DFT-r2SCAN gives BaTm2Te4 [Pnma] (remark: 4f moments left out) a net moment of 0.00 μB/atom.
r2SCAN+rVV10 predicts that a (100) slab of BaSb2 [P2_1/m] has a work function of 3.39 eV.